First-principles data

r2SCAN gives FeCo6Al5 (Cmmm) a formation enthalpy of -0.46 eV atom⁻¹.
r2SCAN+rVV10 gives Sc4CNS2 (P2/m) a formation enthalpy of -1.90 eV atom⁻¹.
r2SCAN+rVV10 predicts that Be2SnSiAs4 (I-4) has a formation enthalpy of -0.26 eV atom⁻¹.
r2SCAN gives Rb2NaYCl6 (Fm-3m) a formation enthalpy of -2.42 eV atom⁻¹.
r2SCAN gives AcAu3Zn2 (Cmcm) a formation enthalpy of -0.61 eV atom⁻¹.
r2SCAN predicts that MgSn2O5 (Cmcm) has a formation enthalpy of -2.10 eV atom⁻¹.
r2SCAN gives ScTi3N4 (Cmmm) a formation enthalpy of -2.00 eV atom⁻¹.
r2SCAN gives Ta5Nb2W5 (C2/m) a formation enthalpy of -0.06 eV atom⁻¹.
r2SCAN predicts that Fe6AlSn (P4/mmm) has a formation enthalpy of -0.02 eV atom⁻¹.
r2SCAN gives half-Heusler MnCoSb (F-43m) a formation enthalpy of -0.14 eV atom⁻¹.
r2SCAN gives Sc5MgCo4 (P4/mmm) a formation enthalpy of -0.27 eV atom⁻¹.
r2SCAN+U predicts that Na2MgCrF7 (Imma) has a formation enthalpy of -3.29 eV atom⁻¹.